DFT results

GGA-PBEsol run on Ti3Mo4 (#139), +1.6% biaxial strain in the (001) plane, other dimensions held finished: density of states within about 0.2 eV of the Fermi level = 1.104 states/eV per atom, energy relative to the unstrained cell = 11.04 meV/atom, mean in-plane stress, positive in tension = 6.969 GPa
rSCAN run on WNiRu (#65) (remark: doubtful: it includes the strain energy of another functional's geometry) finished: formation energy = 0.10 eV/atom
mBEEF run on In2AsSb (P1) (remark: doubtful: it includes the strain energy of another functional's geometry) finished: energy relative to the Pmc21 order = 6.906 meV/atom
PET-OMat-S (machine-learned potential) run on Ga4AlB3P8 (#25) finished: formation energy = -0.24 eV/atom
MS0 run on Zr3NbAl2C2 (#187) (remark: doubtful: it includes the strain energy of another functional's geometry) finished: energy relative to the P3m1 order = 3.190 meV/atom
GGA-PBEsol run on SnGe4Si7 (Cm), -2% biaxial strain in the (010) plane finished: calculated band gap = 0.00 eV
PET-OMat-S (machine-learned potential) run on SrInCuS2Se (#63) finished: volume = 22.5 Å³/atom
GGA-PBEsol run on Mn3GaVSe8 (#160) (remark: doubtful) finished: density of states within about 0.4 eV of the Fermi level = 0.497 states/eV per atom, spin polarisation near the Fermi level = -20.18 %, largest spin moment on one atom = 2.374 μB